{"compound": "ordered Sn0.5Ge0.25Si0.25", "space_group": "Pmm2", "method": "AM05", "lowest optical-branch frequency at the BZ center (negative for an imaginary mode) [cm⁻¹]": 52.14}
{"compound": "YNbO4 (yttrium niobate)", "space_group": "P2/c", "method": "PBEsol", "electron band mass [m0]": 1.84}